At the HSE06 level, intermetallic Mg2Cu3Bi in R-3m, No. 166 (remark: without LO-TO splitting) shows a highest phonon wavenumber at q = 0 (without LO–TO splitting) of 256 cm⁻¹.